Calculated properties

Cd2Zn2S3Se (Cm)
functional: SOGGA11
electron effective mass m*: 0.19 m0